With GGA-PBEsol, we obtain for AlIn2N3 (Cmc21) (+2.25% biaxial strain in the (100) plane, other dimensions held) a m_h* (harmonic average over directions) of 0.195 m_0, a strain energy of 14.53 meV per atom and an average in-plane stress (tensile positive) of 7.619 GPa.
With r2SCAN+rVV10, we obtain for KLaSn2O6 (P4/mmm) (remark: doubtful) a m_h* (harmonic average over directions) of 2.067 m_0.
Calculations on BiTaSc2O8 (I-4) with vdW-DF2 yield a m_h* (harmonic average over directions) of 1.914 m_0.
Calculations on TiHfSr3O7 (I4mm) with GGA-PBEsol yield a m_h* (harmonic average over directions) of 1.387 m_0.
With GGA-PBEsol, we obtain for BaCdF4 (R-3m) (remark: doubtful) a m_h* (harmonic average over directions) of 4.953 m_0.
Calculations on ZrHfSr2O6 (I4/m) (+0.8% biaxial strain in the (001) plane) with GGA-PBEsol (remark: doubtful) yield a m_h* (harmonic average over directions) of 2.198 m_0.
With GLLB-SC, we obtain for double perovskite InAgCs2F6 (-1.5% uniaxial strain along [001]) (remark: doubtful) a m_h* (harmonic average over directions) of 1.490 m_0.
With r²SCAN, we obtain for Zr3Ge3Si6N16 (P1) (remark: doubtful) a m_h* (harmonic average over directions) of 2.466 m_0.